CuSiAsS in R3m, temp. 600 K
functional: r²SCAN
lattice thermal conductivity (a): 7.1 W/(m K)
lattice thermal conductivity (b): 7.1 W/(m K)
lattice thermal conductivity (c): 4.8 W/(m K)

ordered CdTe₀.₅S₀.₅ in I4̄2d, temp. 300 K
functional: r2SCAN+rVV10
lattice thermal conductivity (a): 3.8 W/(m K)
lattice thermal conductivity (b): 3.8 W/(m K)
lattice thermal conductivity (c): 3.7 W/(m K)

La₂MoO₆ in P2₁/c, temp. 300 K
functional: r²SCAN
lattice thermal conductivity: 1.5 W/(m K)
isotopically pure lattice thermal conductivity: 1.5 W/(m K)
lattice thermal conductivity in 100 nm grains: 1.3 W/(m K)
lattice thermal diffusivity: 0.70 mm²/s
isochoric heat capacity: 2.20 MJ/(m³ K)
heat capacity weighted anharmonic linewidth percent of frequency: 5.6

NiCO3 in R-3c, at 300 K
functional: r2SCAN+U
lattice thermal conductivity: 14 W/(m K)
isotopically pure lattice thermal conductivity: 15 W/(m K)
lattice thermal conductivity in 100 nm grains: 10 W/(m K)
lattice thermal diffusivity: 5.2 mm²/s
isochoric heat capacity: 2.78 MJ/(m³ K)
heat capacity weighted anharmonic linewidth percent of frequency: 1.0

LaTaO4 in P2/c, at 300 K
functional: r²SCAN
lattice thermal conductivity (a): 6.5 W/(m K)
lattice thermal conductivity (b): 4.9 W/(m K)
lattice thermal conductivity (c): 6.7 W/(m K)

CsSbO2 in C2/c, at 300 K
functional: r²SCAN
lattice thermal conductivity (a): 1.2 W/(m K)
lattice thermal conductivity (b): 0.57 W/(m K)
lattice thermal conductivity (c): 2.4 W/(m K)

MgNi₂O₄ in I4₁/a, temp. 300 K
functional: r2SCAN+U
lattice thermal conductivity: 23 W/(m K)
isotopically pure lattice thermal conductivity: 23 W/(m K)
lattice thermal conductivity in 100 nm grains: 12 W/(m K)
lattice thermal diffusivity: 7.5 mm²/s
isochoric heat capacity: 3.04 MJ/(m³ K)
heat capacity weighted anharmonic linewidth percent of frequency: 0.92

boron thiophosphate in I222, temp. 600 K
functional: r2SCAN+rVV10
lattice thermal conductivity (a): 14 W/(m K)

Ba₃Zn₂P₄ in C2/m, temp. 300 K
functional: r2SCAN+rVV10
lattice thermal conductivity (a): 2.2 W/(m K)
lattice thermal conductivity (b): 2.8 W/(m K)
lattice thermal conductivity (c): 2.0 W/(m K)

ordered Rb₀.₅K₀.₅HgAs in P3̄m1, temp. 300 K
functional: r2SCAN+rVV10
remark: metallic, and in good metals electrons carry most of the heat; the lattice part leaves out scattering by electrons, so may be too high
lattice thermal conductivity (a): 1.7 W/(m K)
lattice thermal conductivity (b): 1.7 W/(m K)
lattice thermal conductivity (c): 0.59 W/(m K)

Ba2Zn2Bi2O in P63/mmc, at 300 K
functional: r2SCAN+rVV10
lattice thermal conductivity: 2.6 W/(m K)
isotopically pure lattice thermal conductivity: 2.7 W/(m K)
lattice thermal conductivity in 100 nm grains: 1.9 W/(m K)
lattice thermal diffusivity: 1.8 mm²/s
isochoric heat capacity: 1.45 MJ/(m³ K)
heat capacity weighted anharmonic linewidth percent of frequency: 1.6

SrCuSb in P63/mmc, at 600 K
functional: r2SCAN+rVV10
lattice thermal conductivity: 2.4 W/(m K)
isotopically pure lattice thermal conductivity: 2.4 W/(m K)
lattice thermal conductivity in 100 nm grains: 1.9 W/(m K)
lattice thermal diffusivity: 1.5 mm²/s
isochoric heat capacity: 1.60 MJ/(m³ K)
heat capacity weighted anharmonic linewidth percent of frequency: 2.6

Pb₂Ge(SeO₃)₄ in P2₁/c, temp. 600 K
functional: r²SCAN
lattice thermal conductivity (a): 1.0 W/(m K)
lattice thermal conductivity (b): 0.79 W/(m K)
lattice thermal conductivity (c): 1.1 W/(m K)

Ba3ZnSb2O9 in P63/mmc, at 600 K
functional: r²SCAN
lattice thermal conductivity (a): 1.2 W/(m K)
lattice thermal conductivity (b): 1.2 W/(m K)
lattice thermal conductivity (c): 1.3 W/(m K)

Rb3BAs2 in C2/c, at 300 K
functional: r2SCAN+rVV10
lattice thermal conductivity (a): 0.67 W/(m K)
lattice thermal conductivity (b): 0.49 W/(m K)
lattice thermal conductivity (c): 0.68 W/(m K)

Li2Si2O5 in Ccc2, at 600 K
functional: r²SCAN
lattice thermal conductivity: 4.3 W/(m K)
isotopically pure lattice thermal conductivity: 4.3 W/(m K)
lattice thermal conductivity in 100 nm grains: 3.4 W/(m K)
lattice thermal diffusivity: 1.4 mm²/s
isochoric heat capacity: 3.16 MJ/(m³ K)
heat capacity weighted anharmonic linewidth percent of frequency: 3.9

SrMg₂BiSb in P3m1, temp. 600 K
functional: r2SCAN+rVV10
lattice thermal conductivity (a): 2.5 W/(m K)
lattice thermal conductivity (b): 2.5 W/(m K)
lattice thermal conductivity (c): 2.0 W/(m K)

tin(IV) fluoride in I4/mmm, temp. 300 K
functional: r2SCAN+rVV10
lattice thermal conductivity: 6.1 W/(m K)
isotopically pure lattice thermal conductivity: 6.1 W/(m K)
lattice thermal conductivity in 100 nm grains: 5.2 W/(m K)
lattice thermal diffusivity: 2.2 mm²/s
isochoric heat capacity: 2.70 MJ/(m³ K)
heat capacity weighted anharmonic linewidth percent of frequency: 3.1

iron mononitride in F4̄3m, temp. 300 K
functional: r²SCAN
remark: These force constants put the top of the spectrum at 581 cm⁻¹, where frozen waves give 616, so the fit is doubtful
lattice thermal conductivity: 150 W/(m K)
isotopically pure lattice thermal conductivity: 150 W/(m K)
lattice thermal conductivity in 100 nm grains: 38 W/(m K)
lattice thermal diffusivity: 51 mm²/s
isochoric heat capacity: 2.87 MJ/(m³ K)
heat capacity weighted anharmonic linewidth percent of frequency: 0.26

Cs₂MoSe₄ in Pnma, temp. 300 K
functional: r2SCAN+rVV10
lattice thermal conductivity: 0.35 W/(m K)
isotopically pure lattice thermal conductivity: 0.35 W/(m K)
lattice thermal conductivity in 100 nm grains: 0.31 W/(m K)
lattice thermal diffusivity: 0.32 mm²/s
isochoric heat capacity: 1.10 MJ/(m³ K)
heat capacity weighted anharmonic linewidth percent of frequency: 4.5

wurtzite-stannite Cu₂MnSiS₄, temp. 600 K
functional: r²SCAN
lattice thermal conductivity (a): 2.1 W/(m K)
lattice thermal conductivity (b): 1.9 W/(m K)
lattice thermal conductivity (c): 2.3 W/(m K)

ordered FeSe₀.₅S₀.₅ in P4mm, temp. 300 K
functional: r2SCAN+rVV10
lattice thermal conductivity: 6.5 W/(m K)
isotopically pure lattice thermal conductivity: 6.5 W/(m K)
lattice thermal conductivity in 100 nm grains: 4.2 W/(m K)
lattice thermal diffusivity: 3.3 mm²/s
isochoric heat capacity: 1.93 MJ/(m³ K)
heat capacity weighted anharmonic linewidth percent of frequency: 1.4

CuInMo₂O₈ in C2/c, temp. 300 K
functional: r²SCAN
lattice thermal conductivity (a): 3.0 W/(m K)
lattice thermal conductivity (b): 1.9 W/(m K)
lattice thermal conductivity (c): 5.1 W/(m K)

ZnBeSe₂ in Pmn2₁, temp. 300 K
functional: r²SCAN
lattice thermal conductivity (a): 21 W/(m K)
lattice thermal conductivity (b): 15 W/(m K)
lattice thermal conductivity (c): 17 W/(m K)

Cu₂MgSiSeS₃ in Cm, temp. 600 K
functional: r²SCAN
lattice thermal conductivity: 2.5 W/(m K)
isotopically pure lattice thermal conductivity: 2.5 W/(m K)
lattice thermal conductivity in 100 nm grains: 1.5 W/(m K)
lattice thermal diffusivity: 1.2 mm²/s
isochoric heat capacity: 2.07 MJ/(m³ K)
heat capacity weighted anharmonic linewidth percent of frequency: 6.6

Zn₂SiO₅ in Imm2, temp. 600 K
functional: r²SCAN
lattice thermal conductivity (a): 1.8 W/(m K)
lattice thermal conductivity (b): 2.0 W/(m K)
lattice thermal conductivity (c): 1.9 W/(m K)

LaYV₂O₈ in I4̄m2, temp. 300 K
functional: r²SCAN
lattice thermal conductivity: 5.5 W/(m K)
isotopically pure lattice thermal conductivity: 5.5 W/(m K)
lattice thermal conductivity in 100 nm grains: 4.1 W/(m K)
lattice thermal diffusivity: 2.5 mm²/s
isochoric heat capacity: 2.18 MJ/(m³ K)
heat capacity weighted anharmonic linewidth percent of frequency: 2.8

Sr2Ag2SbP in P-6m2, at 300 K
functional: r2SCAN+rVV10
lattice thermal conductivity: 1.6 W/(m K)
isotopically pure lattice thermal conductivity: 1.6 W/(m K)
lattice thermal conductivity in 100 nm grains: 1.2 W/(m K)
lattice thermal diffusivity: 1.0 mm²/s
isochoric heat capacity: 1.57 MJ/(m³ K)
heat capacity weighted anharmonic linewidth percent of frequency: 3.0

ScSbS3 in P21/m, at 600 K
functional: r2SCAN+rVV10
lattice thermal conductivity: 2.6 W/(m K)
isotopically pure lattice thermal conductivity: 2.6 W/(m K)
lattice thermal conductivity in 100 nm grains: 1.9 W/(m K)
lattice thermal diffusivity: 1.5 mm²/s
isochoric heat capacity: 1.74 MJ/(m³ K)
heat capacity weighted anharmonic linewidth percent of frequency: 3.8

BiSc₃S₆ in P2₁/m, temp. 600 K
functional: r²SCAN
lattice thermal conductivity (a): 0.69 W/(m K)
lattice thermal conductivity (b): 1.4 W/(m K)
lattice thermal conductivity (c): 0.95 W/(m K)

BeGaAlSe₄ in I4̄, temp. 600 K
functional: r²SCAN
lattice thermal conductivity: 6.1 W/(m K)
isotopically pure lattice thermal conductivity: 6.2 W/(m K)
lattice thermal conductivity in 100 nm grains: 3.6 W/(m K)
lattice thermal diffusivity: 3.4 mm²/s
isochoric heat capacity: 1.78 MJ/(m³ K)
heat capacity weighted anharmonic linewidth percent of frequency: 1.7

VP2O7 in Fdd2, at 600 K
functional: r2SCAN+U
lattice thermal conductivity (a): 1.7 W/(m K)
lattice thermal conductivity (b): 1.9 W/(m K)
lattice thermal conductivity (c): 1.9 W/(m K)